First-principles data

At the r2SCAN+U level, rhombohedral Tl3VF6 in R-3m shows an electric field gradient Vzz at V of 9.06 ×10²¹ V/m², an asymmetry parameter η of the V EFG tensor of 0.00, a modulus of the vanadium nuclear quadrupole coupling e²Qq/h of 11.4 MHz, a highest zero-field quadrupole resonance frequency of the V nuclei of 2.44 MHz, an electric field gradient Vzz at F of 5.00 ×10²¹ V/m² and an asymmetry parameter η of the F EFG tensor of 0.44.
At the r²SCAN level, Mg3ZrTi2N6 in C2/m shows a number of electrons in occupied 4d states per Zr atom of 2.1, a centre of gravity of the occupied Zr 4d states with respect to the top of the valence band of -3.58 eV, a number of electrons in occupied 3d states per Ti atom of 2.2, a centre of gravity of the occupied Ti 3d states with respect to the top of the valence band of -3.25 eV, a number of electrons in occupied 2p states per N atom of 4.5 and a centre of gravity of the occupied N 2p states with respect to the top of the valence band of -2.77 eV.